DFT results

formula  symmetry  case  method  remark  result
adsorbate-free Cu(110)  -  band of the symmetric Cu-Cl stretch of Cl bonded to two Cu (one mode per cell) at the reacting site after the step MoO2Cl2 → MoO2Cl* + Cl*, 1.1 nm² cell  r2SCAN+rVV10  not checked against measurements; the product may have lower forms  infrared intensity (per cell, field normal to the surface) 1.9 km/mol
diamond cubic Si  Fd-3m  Ga on Si's site next to interstitial Mn, charge 0, spin 2, about Cs symmetry, nucleus: Mn with 9 Si at 2.45 to 2.80 Å and 1 Ga at 2.49 Å, part of the defect and with the most spin  PBEsol on HSE06 geometries  -  net spin on the atom (in its Voronoi cell) 3.168 electrons
bare Ru(10-10) substrate  -  ordered monolayer of the phosphonic acid C4H11O3P (R-PO(OH)2 → RPO3H* + ½ H2, R = butyl), 4.36 molecules per nm², 1 per cell  rev-vdW-DF2  this kind of calculation missed its lab check; such changes were mostly too negative  change in work function on coating -1.56 eV
substitutional Zn on an Si site near the amorphous SiO2/amorphous InGaZnO4 interface  -  1.0 Å into the amorphous SiO2 from interface 1, at a site bonded to 4 O  HSE06  one site in one model; one charge is only metastable; includes a wider rearrangement of the stack; involves a charge at which the stack's own anions bond to each other; not converged with the cell's size; this method missed its lab check; includes rebonding  mass-weighted displacement ΔQ between the charge states (+1/0) 17.5 amu^½ Å
gaseous Mn(CF3)(CO)3  -  name: tricarbonyl(trifluoromethyl)manganese  ωB97M-V//ωB97X-D3(BJ)  not checked against measurements; a ground state's spin is unsure  adiabatic ionization energy (the cation is rearranged) 7.03 eV
In-Ga-Zn oxide (amorphous, 2:3:1 metal atomic ratio)  -  In atom (neighbours O at 2.09, 2.11, 2.13, 2.19 and 2.19 Å; nearest metal Zn at 3.38 Å; 2.41 Å from the defect) at an O vacancy (charge +2; the missing O was bonded to 4 In; nearest metals In at 2.2 Å, In at 2.4 Å, In at 2.6 Å, Ga at 2.7 Å and In at 2.8 Å)  HSE06 on r2SCAN geometries  such values missed their lab check, which had only other elements; a learned potential made the glass  quadrupole coupling C_Q of ¹¹⁵In 268 MHz; field-gradient asymmetry η 0.67
amorphous oxide of In and Zn in the atomic ratio 2:1  -  O atom (bonded to 2 In and 2 Zn; 3.50 Å from the defect) at an O vacancy (charge 0; the missing O was bonded to 1 In and 3 Zn; nearest metals Zn at 1.9 Å, In at 2.2 Å, Zn at 2.3 Å, Zn at 2.3 Å and In at 3.3 Å)  LAK on r2SCAN geometries  such values missed their lab check; a learned potential made the glass; includes a lasting rearrangement of the glass  quadrupole coupling C_Q of ¹⁷O 2.04 MHz
titanium silicide TiSi  Pnma, #62  interstitial Os atom  r²SCAN  not checked against measurements  solution energy (against bulk Os) 4.22 eV
[Au(C5H7O2)(OH)(H2O)2]+ in water  -  square planar, singlet, ligand bound by 1 C; ligand, in any protonation state: acetylacetonate  B3LYP-D4/C-PCM with 12 explicit outer waters  -  mean bond length from Au to the ligand's C 2.084 Å; mean bond length from Au to hydroxide 1.969 Å; mean bond length from Au to water 2.101 Å; number of hydrogen bonds donated to the outer waters 6; number of hydrogen bonds accepted from the outer waters 3
Ge(100)-(2×1), with one F on each dimer atom  -  etch step (*Ge)GeF3 + Br(g) → *Ge• + GeBrF3(g) (Br• breaking the last Ge-Ge back bond; once the site has reacted with 2 F2), 1.28 nm² cell  RPBE//r2SCAN+rVV10  r2SCAN+rVV10 missed its lab check on barriers; a barrierless path may exist; any barrier to the etchant's arrival is left out; its electronic state is in doubt; other bonds change too; semilocal DFT tends to lower or remove radicals' barriers; the saddle covers only a later part of the step; the saddle covers only part of the step  reverse barrier (from the adsorbed products) 0.79 eV
hydroxylated α-cristobalite SiO2(101) (single silanols, 4.9 OH/nm²)  -  band of the symmetric Si-C stretch of CH3 bonded to Si (mixed with the symmetric Si-O stretch of O bonded to two Si; one mode per cell) at the reacting site before the step O-SiMe3* + GaMe3 → O-GaMe2* + SiMe4 (earlier: SiMe3(NMe2) binds at O-H and loses NMe2 as HNMe2), 1.6 nm² cell  r2SCAN+rVV10  not checked against measurements; less sure, as it couples to atoms that were held  infrared intensity (per cell, field normal to the surface) 5.9 km/mol
hydroxylated m-ZrO2(-111) at a bridging OH coverage of 4.5 nm⁻²  -  surface Zr atom (bonded to 6 O, and to O of the adsorbate; 1.6 Å below the adsorbate-free surface's top heavy atom) beside intact adsorbed CF3COOH, coverage 0.75 per nm²  PBEsol ΔSCF on r2SCAN+rVV10 geometries  its lab check passed, but had no case like this; at best metastable, as a reacted form is lower; a bond of the surface opens; less sure for a transition metal in a compound  core-level Zr 3d5/2 binding-energy shift (relative to the substrate's own line) 0.20 eV
V_O–H complex, with one H inside the vacancy, in a-InGaSnZnO (In:Ga:Sn:Zn = 2:1:1:2)  -  -  r²SCAN  a learned potential made the glass; not checked against measurements  standard deviation over sites of the lowest single-hop barrier (charge +1, H moves among the metals) 0.62 eV
4H-SiC  -  B substitutional on C adjacent to a P substitutional on C, 4H polytype, charge +1, spin 1/2, on the quasi-cubic site of C and the quasi-cubic site of C, about C1 symmetry, nucleus: B with 4 Si at 1.93 to 2.01 Å, part of the defect and with the most spin  HSE06  in a test radical the isotropic part was over 25% off the all-electron value  isotropic ¹¹B hyperfine coupling a 12.2 MHz; axial ¹¹B hyperfine coupling b (A∥ = a + 2b) 23.2 MHz
luzonite-type Ga3AlAs4  -  P substitutional on Al, an ordered alloy  HSE06  -  distance from the P atom to its nearest neighbour, As (charge +2) 2.37 Å; displacement of the P atom from the lattice site (charge +2) 0.01 Å; distance from the P atom to its nearest neighbour, As (charge 0) 2.34 Å; displacement of the P atom from the lattice site (charge 0) 1.30 Å
Ta  Im-3m, #229  V_Ta at an edge dislocation with Burgers vector 1/2⟨111⟩, Burgers vector 1/2⟨111⟩, line along ⟨112⟩, glide plane (110), one defect per 8.0 Å of line  PBEsol  -  distance of its best site from the core's centre 0.7 Å